Calculated properties

Ge3Si5 (Amm2), neutral Si vacancy (next to 4 Ge), 32-atom cell by r²SCAN => mean radial displacement of the defect's first coordination shell (positive outward) -0.173 angstrom, displacement d_max of the most displaced host atom 0.209 angstrom
intermetallic Ag6InSn (P4/mmm), neutral V_{In} defect, 32-atom simulation cell by r²SCAN => mean radial displacement of the defect's first coordination shell (positive outward) -0.043 angstrom, displacement d_max of the most displaced host atom 0.133 angstrom
wurtzite CdS (P63mc), neutral S vacancy, 36-atom cell by GGA-PBEsol => mean radial displacement of the defect's first coordination shell (positive outward) -0.394 angstrom, displacement d_max of the most displaced host atom 0.668 angstrom
Al3As2Sb (I-4m2), neutral V_{As} defect, 54-atom simulation cell by r²SCAN => mean radial displacement of the defect's first coordination shell (positive outward) -0.164 angstrom, displacement d_max of the most displaced host atom 0.274 angstrom